Calculated properties

We ran HSE06 on r2SCAN geometries on a Ga atom (bonded to 4 O; 3.72 Å from the defect) at interstitial H (charge -1; as H on metal; nearest metals Zn at 1.6 Å, Zn at 1.8 Å, In at 2.7 Å, In at 2.7 Å and Zn at 3.2 Å) in amorphous form of InGaZnO4 (remark: such values missed their lab check; a learned potential made the glass; usually not the lowest form at this charge; includes a lasting rearrangement of the glass) and found that its C_Q(⁷¹Ga) is -17.5 MHz.